formula, symmetry, case, method, remark, result
pseudomorphic V film on monolayer WS₂, -, overlayer coverage Θ = 1 monolayer, r2SCAN+rVV10, -, "work function (WF) 3.90 eV; closest film–substrate contact to S, first film layer 2.30 angstrom; QTAIM (Bader) charge per atom of the first layer 0.72 e; magnitude of the Hirshfeld spin population N↑ − N↓ per atom in the top layer 2.26 Bohr magnetons; d-band center of the top layer relative to the Fermi level 0.33 eV"
"iridium (111) surface, bare before adsorption, with 15.7 × 10¹⁴ S atoms/cm² adsorbed", -, 0.76 nm² supercell, rev-vdW-DF2//r2SCAN+rVV10, "a rebuilt layer, which a real surface needn't reach; r2SCAN+rVV10 missed its lab check on level shifts", φ 5.52 eV; ΔΦ relative to the unmodified surface -0.25 eV
"initially bare Pt(111), after adsorbing 5.0 Cl per nm²", -, 0.80 nm² cell, RPBE//r2SCAN+rVV10, r2SCAN+rVV10 missed its lab check on level shifts; r2SCAN+rVV10's magnetism here may be an artefact, φ 5.34 eV; ΔΦ relative to the unmodified surface -0.16 eV
CHC-covered N/Ti-terminated TiN(100), -, supercell area of 1.07 nm², rev-vdW-DF2, the surface itself rearranges, surface work function at 5.6 adsorbates/nm² 4.51 eV; average net Bader charge on each adsorbate at 5.6 nm^-2 -0.57 e; surface work function at 7.5 adsorbates/nm² 4.22 eV; average net Bader charge on each adsorbate at 7.5 nm^-2 -0.55 e; surface work function at 9.3 adsorbates/nm² 3.92 eV; average net Bader charge on each adsorbate at 9.3 nm^-2 -0.53 e
AlF on Mo(110), -, supercell area of 1.12 nm², rev-vdW-DF2, lies above a mixture of thinner and denser layers in rev-vdW-DF2, surface work function at 3.6 adsorbates/nm² 4.78 eV; average net Bader charge on each adsorbate at 3.6 nm^-2 0.42 e; surface work function at 5.3 adsorbates/nm² 5.16 eV; average net Bader charge on each adsorbate at 5.3 nm^-2 0.42 e; surface work function at 8.9 adsorbates/nm² 4.77 eV; average net Bader charge on each adsorbate at 8.9 nm^-2 0.36 e
CH₃CH(CH₃)O-covered Si/Ti-terminated Ti₅Si₃(0001), -, supercell area of 1.44 nm², rev-vdW-DF2, "the surface itself rearranges; a forced packing, past saturation; the program warned about an electronic state", surface work function at 6.3 adsorbates/nm² 3.10 eV; average net Bader charge on each adsorbate at 6.3 nm^-2 -0.61 e
bare TiSi₂ (C54) (001), -, "inhibitor layer of 3-hexyne (bound by hexyne → C6H9* + H*), 0.6 molecules per nm² in a 1.57 nm² surface cell", r2SCAN+rVV10, the slab has a lower form, E_vac − EF 3.57 eV
Al, Fm-3m, "free-standing 0.59 nm diameter [111] nanowire, 12 atoms per repeat", PBEsol on rescaled r2SCAN geometries, this method missed its lab check on elements' work functions; partly reconstructed from the ideal cut; counted from a Fermi level inside its gap, WF 4.12 eV
CO adlayer on Si-terminated Mo₅Si₃(110), -, supercell area of 1.01 nm², rev-vdW-DF2, -, surface work function at 11.9 adsorbates/nm² 6.30 eV; average net Bader charge on each adsorbate at 11.9 nm^-2 -0.50 e
"Ru(0001)-(2×2)-O (0.25 ML, hcp sites) after adsorption of 23.8 F/nm²", -, 1.01 nm² supercell, rev-vdW-DF2//r2SCAN+rVV10, "a rebuilt layer, which a real surface needn't reach; r2SCAN+rVV10 missed its lab check on level shifts", φ 7.62 eV; ΔΦ relative to the unmodified surface 2.17 eV
cobalt aluminide, Pm3̄m, "freestanding [100]-oriented nanowire, 0.78 nm in diameter,, wire stoichiometry Al₆Co₆, 12 atoms in the 1D unit cell", PBEsol, this method missed its lab check on elements' work functions, WF 4.33 eV
an adlayer of CN on Si-terminated PtSi(011) (axes b < a < c), -, 1.58 nm² cell, rev-vdW-DF2, the surface itself rearranges; lies above a mixture of thinner and denser layers in rev-vdW-DF2, surface work function at 7.6 adsorbates/nm² 7.30 eV; average net Bader charge on each adsorbate at 7.6 nm^-2 -0.72 e
pseudomorphic Rh on monolayer MoS2, -, 3 monolayers, r2SCAN+rVV10, -, "work function (WF) 4.57 eV; closest film–substrate contact to S, first film layer 2.27 angstrom; QTAIM (Bader) charge per atom of the first layer 0.14 e; magnitude of the Hirshfeld spin population N↑ − N↓ per atom in the top layer 1.48 Bohr magnetons; d-band center of the top layer relative to the Fermi level -1.60 eV"
CH₃C adlayer on Si-terminated Mo₃Si(110), -, supercell area of 1.35 nm², rev-vdW-DF2, -, surface work function at 5.9 adsorbates/nm² 4.00 eV; average net Bader charge on each adsorbate at 5.9 nm^-2 -1.24 e; surface work function at 7.4 adsorbates/nm² 3.86 eV; average net Bader charge on each adsorbate at 7.4 nm^-2 -1.24 e; surface work function at 8.9 adsorbates/nm² 3.76 eV; average net Bader charge on each adsorbate at 8.9 nm^-2 -1.21 e
W(110) substrate with a pseudomorphic Ni coating, -, 2 monolayers, r2SCAN+rVV10, -, "work function (WF) 4.25 eV; closest film–substrate contact to W, first film layer 2.48 angstrom; QTAIM (Bader) charge per atom of the first layer -0.27 e; magnitude of the Hirshfeld spin population N↑ − N↓ per atom in the top layer 1.05 Bohr magnetons; d-band center of the top layer relative to the Fermi level -1.86 eV"
an adlayer of C6H6 on Si-terminated hexagonal MoSi2(10-11), -, 1.07 nm² cell, rev-vdW-DF2, "the surface itself rearranges; at best metastable in rev-vdW-DF2; a forced packing, past saturation", surface work function at 3.7 adsorbates/nm² 4.14 eV; average net Bader charge on each adsorbate at 3.7 nm^-2 -1.04 e
an adlayer of NH on N-terminated ε-TaN(10-11), -, 1.12 nm² cell, rev-vdW-DF2, -, surface work function at 7.1 adsorbates/nm² 4.60 eV; average net Bader charge on each adsorbate at 7.1 nm^-2 -0.96 e; surface work function at 8.0 adsorbates/nm² 4.43 eV; average net Bader charge on each adsorbate at 8.0 nm^-2 -0.90 e
"copper (111) surface, bare before adsorption, with 4.6 × 10¹⁴ Cl atoms/cm² adsorbed", -, 0.66 nm² supercell, RPBE//r2SCAN+rVV10, r2SCAN+rVV10 missed its lab check on level shifts, φ 4.99 eV; ΔΦ relative to the unmodified surface 0.33 eV
pseudomorphic Au on Ag(110), -, 1 monolayer, r2SCAN+rVV10, -, "work function (WF) 4.94 eV; closest film–substrate contact to Ag, first film layer 2.82 angstrom; QTAIM (Bader) charge per atom of the first layer -0.22 e; magnitude of the Hirshfeld spin population N↑ − N↓ per atom in the top layer 0.00 Bohr magnetons; d-band center of the top layer relative to the Fermi level -3.58 eV"
NbAs, I41md, "free-standing 0.81 nm diameter [100] nanowire, 10 atoms per repeat, as Nb5As5", PBEsol on rescaled r2SCAN geometries, this method missed its lab check on elements' work functions, WF 4.23 eV
pseudomorphic W on bare ZrN(100), -, 3 monolayers, r2SCAN+rVV10, -, "work function (WF) 4.12 eV; closest film–substrate contact to N, first film layer 2.12 angstrom; QTAIM (Bader) charge per atom of the first layer -0.02 e; magnitude of the Hirshfeld spin population N↑ − N↓ per atom in the top layer 0.67 Bohr magnetons; d-band center of the top layer relative to the Fermi level 0.04 eV"
adlayer of dmbd on Al-terminated RuAl(100), -, "1.61 nm² cell, dmbd: 2,3-dimethylbutadiene", rev-vdW-DF2, -, surface work function at 2.5 adsorbates/nm² 3.56 eV; average net Bader charge on each adsorbate at 2.5 nm^-2 -1.50 e
CH₃O-covered Al/Sc-terminated Al₃Sc(111), -, supercell area of 1.16 nm², rev-vdW-DF2, the surface itself rearranges; at best metastable in rev-vdW-DF2, surface work function at 11.2 adsorbates/nm² 2.42 eV; average net Bader charge on each adsorbate at 11.2 nm^-2 -0.86 e
SiCl adsorbed on Ni-terminated δ-Ni₂Si(100) (axes b < a < c), -, supercell area of 1.05 nm², rev-vdW-DF2, -, surface work function at 1.0 adsorbates/nm² 5.28 eV; average net Bader charge on each adsorbate at 1.0 nm^-2 0.10 e; surface work function at 5.7 adsorbates/nm² 5.45 eV; average net Bader charge on each adsorbate at 5.7 nm^-2 0.32 e; surface work function at 7.6 adsorbates/nm² 5.48 eV; average net Bader charge on each adsorbate at 7.6 nm^-2 0.30 e
single Fe atom on suspended graphene with a hexavacancy (one C6 ring missing) whose 6 rim atoms are each saturated with one H, -, "adsorbed state, 72-atom supercell of the sheet", r2SCAN+rVV10, -, electron work function at the surface on the atom's side 4.12 eV
CH₃ adlayer on the Si-terminated IrSi(011) surface (axes b < a < c), -, supercell area of 1.57 nm², rev-vdW-DF2, -, surface work function at 0.6 adsorbates/nm² 4.87 eV; average net Bader charge on each adsorbate at 0.6 nm^-2 -0.63 e; surface work function at 2.5 adsorbates/nm² 4.70 eV; average net Bader charge on each adsorbate at 2.5 nm^-2 -0.64 e; surface work function at 5.1 adsorbates/nm² 4.48 eV; average net Bader charge on each adsorbate at 5.1 nm^-2 -0.64 e
"initially bare RuO2(110), after replacing 7.7 O per nm² by 2 Cl each", -, 1.18 nm² cell, r2SCAN+rVV10, "a rebuilt layer, which a real surface needn't reach; its electronic state is in doubt", φ 6.93 eV; ΔΦ relative to the unmodified surface 1.26 eV
one Na atom on free-standing monolayer 1H-TaS2 with one Ta vacancy, -, "where it lands, in a periodic sheet of 47 atoms", rev-vdW-DF2, -, electron work function at the surface on the atom's side 4.95 eV
"initially bare NiSi(010), in the setting Pnma, whose b is the shortest axis, after adsorbing 3.5 F per nm²", -, 1.13 nm² cell, RPBE//r2SCAN+rVV10, the starting surface has a lower form, φ 5.29 eV; ΔΦ relative to the unmodified surface 0.75 eV
Al(100) substrate with a pseudomorphic V coating, -, 2 monolayers, r2SCAN+rVV10, -, "work function (WF) 3.68 eV; closest film–substrate contact to Al, first film layer 2.71 angstrom; magnitude of the Hirshfeld spin population N↑ − N↓ per atom in the top layer 1.96 Bohr magnetons; d-band center of the top layer relative to the Fermi level 0.60 eV"
rhodium aluminide, Pm3̄m, "unsupported 0.63-nm-thick nanosheet with (110) faces, made, number of atomic layers N = 3", RPBE on rescaled r2SCAN geometries, this method missed its lab check on elements' work functions, WF 4.62 eV
"Pd (111) surface, no adsorbates", -, 0.79 nm² supercell, RPBE//r2SCAN+rVV10, r2SCAN+rVV10's magnetism here may be an artefact, φ 5.03 eV